{"formula": "SrMg₂PtGe (strontium magnesium platinum germanide)", "sg": "I4mm, tetragonal", "xc": "r2SCAN", "real part of the dielectric function at 633 nm": -0.83, "imaginary part of the dielectric constant at a wavelength of 633 nm": 17}
{"formula": "La₆SbP₂Te₃", "sg": "C2/m, monoclinic", "xc": "r²SCAN+rVV10", "CIE L*": 59, "redness (a*)": -2, "b* value": -5, "C*_ab": 5}
{"formula": "Bi₂TeSI₂", "sg": "Pm, monoclinic", "xc": "r²SCAN+rVV10", "Te-site V_zz [×10²¹ V/m²]": -8.90, "η of the EFG at Te": 0.87, "S-site V_zz [×10²¹ V/m²]": -4.05, "η of the EFG at S": 0.57, "modulus of the sulfur nuclear quadrupole coupling e²Qq/h [MHz]": 6.79, "max. NQR freq. (S) [MHz]": 3.58}
{"formula": "Cs₃Hg₂CdF₉ (cesium mercury cadmium fluoride)", "sg": "P-3m1, trigonal", "xc": "r2SCAN", "Cd-site V_zz [×10²¹ V/m²]": 0.25, "η of the EFG at Cd": 0.00}
{"formula": "Fe₃Cl₈ (iron chloride)", "sg": "C2/m, monoclinic", "xc": "r²SCAN+U+rVV10", "mean atomic volume [A^3/atom]": 25.2}
{"formula": "Ac2AlN3", "sg": "Cmce", "xc": "r2SCAN", "mean atomic volume [A^3/atom]": 16.9}
{"formula": "Mg2Pt2Zn3", "sg": "C2/m", "xc": "r2SCAN", "Bader volume averaged over Mg sites [Å³]": 6.2, "Bader volume averaged over Pt sites [Å³]": 27.9, "Bader volume averaged over Zn sites [Å³]": 15.7}
{"formula": "Zr3CoNiCuAl3", "sg": "P-6", "xc": "r2SCAN", "first-neighbor distance r(Ni–Al) [Å]": 2.44, "first-neighbor distance r(Cu–Al) [Å]": 2.64, "first-neighbor distance r(Zr–Co) [Å]": 2.66}
{"formula": "KAgThS₃ (potassium silver thorium sulfide)", "sg": "Cmcm, orthorhombic", "xc": "r²SCAN+rVV10", "electron effective mass along a [m_0]": 0.94, "conduction-band effective mass along b [m_0]": 1.1, "electron effective mass along c [m_0]": 3.8}
{"formula": "AgMg(CO₃)₂", "sg": "P-1, triclinic", "xc": "r2SCAN", "Néel transition temperature [K]": 7.3, "mean-field estimate of the ordering temperature [K]": 14, "Curie–Weiss temperature [K]": 5.6, "magnon bandwidth [meV]": 13, "maximum spin wave speed c_max [km s⁻¹]": 2.6, "velocity of the slowest spin waves [km s⁻¹]": 0.50}
{"formula": "Cr-Pd-Al compound CrPd₆Al", "sg": "Cmmm, orthorhombic", "xc": "r2SCAN", "net magnetization [μB/atom]": 0.00}
{"formula": "K₃FeOs₂O₉ (potassium iron osmium oxide)", "sg": "P-3m1, trigonal", "xc": "HSE06", "calculated bandgap [eV]": 0.00}